{"formula": "Bi1 Ga1 O3", "sg": "R-3", "case": "S_O, 1/24 substitution", "xc": "DFT-HSE06", "remark": "doubtful: it relaxed to a cell whose proportions differ from the given one's by over 8%", "substitution energy [eV]": 2.07}
{"formula": "Hf3 S6 Se4 Zr2", "sg": "P3m1", "case": "La_Zr (next to 6 S), 1/6 substitution", "xc": "HSE06+D3(BJ)", "remark": "doubtful: it includes the strain energy of another functional's geometry", "substitution energy [eV]": 1.05}
{"formula": "inverse Heusler Fe2CoGe", "case": "Si_Ge, 1/8 substitution", "xc": "DFT-r2SCAN", "substitution energy [eV]": -0.85}
{"formula": "C5 Si3 Ta1 Ti1", "sg": "P3m1", "case": "N_C (site 2 of 5), 1/20 substitution", "xc": "DFT-PBEsol", "substitution energy [eV]": -1.64}
{"formula": "Bi2 Ge1 Te4", "sg": "R-3m", "case": "Ca_Bi, 1/8 substitution", "xc": "mBEEF", "remark": "doubtful: it includes the strain energy of another functional's geometry", "substitution energy [eV]": -2.35}
{"formula": "Lu1 Zn12", "sg": "C2/m", "case": "Ga_Zn (10-fold site), 1/24 substitution", "xc": "DFT-PBEsol", "substitution energy [eV]": 0.21}
{"formula": "As1 Cs1 Mg4 P2", "sg": "P4/mmm", "case": "Si_As, 1/4 substitution", "xc": "DFT-PBEsol", "substitution energy [eV]": 2.18}
{"formula": "L10 AuCu", "sg": "P4/mmm", "case": "Li substituting for Au, 1 in 16", "xc": "DFT-PBEsol", "substitution energy [eV]": -0.42}
{"formula": "Bi1 N2 S1 Ti4", "sg": "P-6m2", "case": "Zr_Ti (site 1 of 2), 1/16 substitution", "xc": "r²SCAN-L", "remark": "doubtful: it includes the strain energy of another functional's geometry", "substitution energy [eV]": 0.04}
{"formula": "TiGeO4", "sg": "Pmmm", "case": "Hf substituting for Ti (site 1 of 2), 1 in 8", "xc": "DFT-r2SCAN", "remark": "doubtful", "substitution energy [eV]": -0.63}
{"formula": "hexagonal YGaO3", "sg": "P6_3cm", "case": "Mn_Ga, 1/6 substitution", "xc": "DFT-r2SCAN", "substitution energy [eV]": -0.22}
{"formula": "Cr3 Fe1 Nb2", "sg": "R-3m", "case": "Ta_Nb, 1/8 substitution", "xc": "MACE-MPA-0 (machine-learned potential)", "substitution energy [eV]": -0.21}
{"formula": "C1 N5 Nb6", "sg": "P-6m2", "case": "P_N (site 2 of 3), 1/20 substitution", "xc": "SevenNet-l3i5 (machine-learned potential)", "substitution energy [eV]": 2.37}
{"formula": "rhombohedral perovskite LaAlO3", "case": "Nb_La, 1/8 substitution", "xc": "DFT-r2SCAN", "remark": "doubtful: it includes the strain energy of another functional's geometry", "substitution energy [eV]": 6.51}
{"formula": "Cu3 Pt1", "sg": "Pm-3m", "case": "Bi_Cu, 1/24 substitution", "xc": "r²SCAN+SOC", "remark": "doubtful: it includes the strain energy of another functional's geometry", "substitution energy [eV]": 1.16}
{"formula": "Al5 W1", "sg": "P6_322", "case": "Nb_W, 1/6 substitution", "xc": "DFT (LDA)", "remark": "doubtful: it includes the strain energy of another functional's geometry", "substitution energy [eV]": -0.48}
{"formula": "Al1 Ca2 Ni3 Si4", "sg": "P-4m2", "case": "Tl_Al, 1/4 substitution", "xc": "DFT-PBEsol", "substitution energy [eV]": 1.70}
{"formula": "Fe1 Nb2 V3", "sg": "R-3m", "case": "Os_Fe, 1/4 substitution", "xc": "MACE-MPA-0 (machine-learned potential)", "substitution energy [eV]": -0.63}
{"formula": "Hf3 Si2", "sg": "P4/mbm", "case": "Pb_Hf (6-fold site), 1/18 substitution", "xc": "DFT-HSE06", "substitution energy [eV]": 3.76}
{"formula": "Cu1 Ni1 Sc1", "sg": "I4mm", "case": "Pt_Cu, 1/9 substitution", "xc": "DFT-HSE06", "substitution energy [eV]": -1.46}
{"formula": "ordered Ta0.1875Nb0.8125", "sg": "Amm2", "case": "W_Ta (next to 6 Nb and 2 Ta), 1/6 substitution", "xc": "DFT-HSE06", "substitution energy [eV]": -0.14}
{"formula": "In4S3Se3", "sg": "C2", "case": "As substituting for Se (site 2 of 2), 1 in 9", "xc": "DFT-HSE06", "remark": "doubtful: it includes the strain energy of another functional's geometry", "substitution energy [eV]": 2.02}
{"formula": "Pd1 Se2", "sg": "Pa-3", "case": "Sn_Pd, 1/8 substitution", "xc": "DFT-HSE06", "substitution energy [eV]": 0.84}
{"formula": "Ti2ZnN MAX phase", "case": "S_N, 1/8 substitution", "xc": "DFT-HSE06", "remark": "doubtful: it includes the strain energy of another functional's geometry", "substitution energy [eV]": 2.69}
{"formula": "D022 VAl3", "case": "Ti_Al (site 2 of 2), 1/27 substitution", "xc": "DFT-HSE06", "substitution energy [eV]": 0.66}
{"formula": "high-pressure UO3", "case": "Se_O (site 1 of 3), 1/24 substitution", "xc": "DFT-PBEsol", "substitution energy [eV]": 4.13}
{"formula": "Ti6IrBi", "sg": "Pm-3", "case": "Co substituting for Ir, 1 in 4", "xc": "DFT-PBEsol", "substitution energy [eV]": 1.86}
{"formula": "3R-MoS2", "sg": "R3m", "case": "Rh_Mo, 1/16 substitution", "xc": "DFT-PBEsol", "remark": "doubtful: it includes the strain energy of another functional's geometry", "substitution energy [eV]": 4.36}
{"formula": "Al3 As2 In2 Sb3", "sg": "Cm", "case": "Se_As (next to 1 Al and 3 In), 1/6 substitution", "xc": "DFT-PBEsol", "substitution energy [eV]": 0.06}
{"formula": "ordered Hf4.5Ti0.5In", "sg": "P4/mmm", "case": "Ta_Hf (site 2 of 4), 1/18 substitution", "xc": "DFT-HSE06", "substitution energy [eV]": 0.37}
{"formula": "C6NH6Br3", "sg": "P2_1/m", "case": "S_Br (site 1 of 3), 1/6 substitution", "xc": "r²SCAN+D3(BJ)", "substitution energy [eV]": 1.27}
{"formula": "Ca1 Ni2 Zn3", "sg": "P6/mmm", "case": "Cu_Ni, 1/12 substitution", "xc": "DFT (LDA)", "remark": "doubtful: it includes the strain energy of another functional's geometry", "substitution energy [eV]": 0.35}